DFT results

Calculations on InHg2AgSe4 in Ama2, No. 40 with DFT (r2SCAN) yield a calculated density of 6.757 g/cc, a mean nearest-neighbor separation of 2.618 Å, a lattice parameter a of 8.644 Å, a unit-cell parameter b of 8.670 Å and a c lattice constant of 12.33 Å.
With hybrid DFT (HSE06), we obtain for Zn2AuMgGe in I4mm, No. 107 a near-Fermi-level density of states (DOS, window half-width ≈ 0.2 eV) of 0.235 states/eV per atom.
Calculations on Mn5WSc4 in P4/mmm, No. 123 with DFT (r2SCAN) (remark: doubtful: the cells may be in different spin or electronic states, so their differences needn't come from the stated change) yield an incompressibility of 67 GPa.
With DFT-LDA, we obtain for Zn3Sn2CaO6 in P4mm, No. 99 a near-Fermi-level density of states (DOS, window half-width ≈ 0.4 eV) of 0.038 states/eV per atom.
Calculations on InCuCa2O3S in P4/nmm, No. 129 with DFT (r2SCAN) yield a volume per atom of 15.2 A^3/atom.
With DFT-LDA, we obtain for UOsGa5 in P4/mmm a volume per atom of 17.2 A^3/atom.
With DFT (r2SCAN), we obtain for Mo3W2Ta3 in Imm2, No. 44 (ε_biax = -0.5% in the (010) plane) a maximum first-shell W–neighbour separation r_max of 3.206 Å and a perpendicular strain ε⊥ along the (010) normal of 0.544 %.
Calculations on ordered Hf0.75Zr0.25O2 in Amm2, No. 38 with hybrid DFT (HSE06) yield a calculated energy gap of 6.09 eV.
Calculations on C8H8N18O8 in P-1, No. 2 (ε_biax = +2% in the (001) plane) with HSE06+D3 yield a calculated minimum vertical band gap of 2.950 eV, an orientationally averaged effective hole mass (harmonic average) of 5.463 m0, an E_strained − E_unstrained of 0.330 meV per atom and a half-trace of the in-plane stress tensor (compression negative) of 0.621 GPa.
Calculations on PtTaGe in P2_1/m, No. 11 with hybrid DFT (HSE06) yield a lowest zone-centre optic mode frequency (negative when imaginary) of 68.05 cm⁻¹.
Calculations on CuPt4Ta3 in Pmmm, No. 47 (in the unit cell of Ta3Ru4Cu) with DFT (r2SCAN) yield a near-Fermi-level density of states (DOS, window half-width ≈ 0.2 eV) of 0.665 states/eV per atom.
With rMS-RPBEl, we obtain for HfTaNb2W4 in C2/m (remark: doubtful: it includes the strain energy of another functional's geometry) a ΔHf of 0.02 eV/atom.
Calculations on Sn2Al2AgLiSe8 in Imm2, No. 44 (+1.5% axial strain along [001] at fixed cross-section) with DFT (r2SCAN) yield a median of the optical transition energies of 4.612 eV, an E_strained − E_unstrained of 1.151 meV per atom and a uniaxial tensile stress (negative in compression) of 1.113 GPa.
Calculations on Pd12VTa2 in I4/m, No. 87 with mBEEF (remark: doubtful: it includes the strain energy of another functional's geometry) yield a ΔHf of -0.36 eV/atom.
Calculations on Ni5SnSb in P4/mmm with DFT (PBEsol) yield a near-Fermi-level density of states (DOS, window half-width ≈ 0.2 eV) of 0.521 states/eV per atom.
With DFT (PBEsol), we obtain for Cr3NbC4 in Fmm2, No. 42 a calculated energy gap of 0.00 eV.
Calculations on Sr2IrInO6 in C2/m with vdW-DF-C09 yield a near-Fermi-level density of states (DOS, window half-width ≈ 0.2 eV) of 0.508 states/eV per atom, a spin polarization near the Fermi level of -67.26 % and a maximum site-projected spin moment of 1.023 μB.
Calculations on ZnNiLu2O6 in C2/m, No. 12 with hybrid DFT (HSE06) (remark: doubtful) yield an orientationally averaged effective hole mass (harmonic average) of 0.952 m0.
Calculations on PbCaTe2 in P4/mmm, No. 123 with DFT (r2SCAN) yield a volume per atom of 33.9 A^3/atom.
With BLYP, we obtain for Ir2TiB4 in Immm, No. 71 a calculated energy gap of 0.00 eV.
Calculations on Na2TeCl4Br2 in I4/mmm with DFT (PBEsol) yield a volume per atom of 28.5 A^3/atom.
Calculations on FePdCo in Imm2, No. 44 with MACE-MPA-0 (machine-learned potential) yield a ΔHf of 0.03 eV/atom.
With hybrid DFT (HSE06), we obtain for RuMnCaSi2 in I-4m2, No. 119 (parallel spins) a near-Fermi-level density of states (DOS, window half-width ≈ 0.4 eV) of 0.340 states/eV per atom, a spin polarization near the Fermi level of -16.19 % and a maximum site-projected spin moment of 3.423 μB.
With SCAN+rVV10, we obtain for InNi3Mg4 in P4/mmm, No. 123 (remark: doubtful: it includes the strain energy of another functional's geometry) a ΔHf of -0.14 eV/atom.